{"formula": "ordered InSe0.75S0.25", "sg": "R3m", "xc": "MACE-MPA-0+D3(BJ) (machine-learned potential)", "remark": "doubtful: the cell and its end members may not have kept one structure", "energy of mixing from InSe and InS in the R3m structure [meV/atom]": 7.822}